DFT results

HSE06 on r²SCAN geometries run on amorphous In-Zn mixed oxide with a molar In-to-Zn ratio of 1:3, In atom (bonded to 6 O; 3.87 Å from the defect) at interstitial H (charge -1; as a hydroxyl; nearest metals Zn at 2.5 Å, Zn at 2.6 Å, Zn at 2.7 Å, Zn at 2.7 Å and Zn at 2.8 Å) (remark: such values missed their lab check, which had only other elements; a learned potential made the glass; it may ionize in a larger cell; metals trap two of the electrons, and in HSE06 such forms are almost never as stable as charge +1; includes a lasting rearrangement of the glass) finished: ¹¹⁵In NMR quadrupolar coupling parameter C_Q = 142 MHz
HSE06 on r²SCAN geometries run on amorphous In-Zn mixed oxide with a molar In-to-Zn ratio of 1:1, In atom (bonded to 5 O; 2.56 Å from the defect) at interstitial H (charge +1; as a hydroxyl; nearest metals Zn at 2.5 Å, Zn at 2.5 Å, In at 2.6 Å, Zn at 2.9 Å and Zn at 2.9 Å) (remark: such values missed their lab check, which had only other elements; a learned potential made the glass; the sign means little, as η is near 1) finished: ¹¹⁵In NMR quadrupolar coupling parameter C_Q = -250 MHz